First-principles data

We ran B3LYP-D4/C-PCM on the first transition state in the aqueous cleavage of the P-O bond of PO(OH)2-OPO(OH)2 (a cluster model of phosphosilicate glass) by H3PO4 (3 further explicit waters, etchant at 1 mol/L, associative path; at this point: P-O forms and H transfer) and found that its P-O distance (bond to the leaving group) is 1.581 Å, its magnitude of the imaginary frequency is 118 cm-1, its P-O distance (forming bond) is 1.995 Å and its angle between the forming bond and the bond to the leaving group is 86 degrees.